Compound	Symmetry	System	Theory	E_surf [J/m2]
YBO3	Pnma	(001) surface plane	r2SCAN+rVV10	1.01